Calculated properties

## amorphous InGaZnO4, O atom (bonded to 1 In and 2 Ga; 2.98 Å from the defect) at an O vacancy (charge +2; the missing O was bonded to 1 In, 1 Ga and 2 Zn; nearest metals Zn at 2.2 Å, Zn at 2.4 Å, In at 2.4 Å, Ga at 3.0 Å and In at 3.6 Å)
DFT (r2SCAN) results
remark: such values missed their lab check; a learned potential made the glass; includes a lasting rearrangement of the glass
¹⁷O quadrupolar coupling constant C_Q: 4.79 MHz
quadrupole asymmetry parameter η: 0.09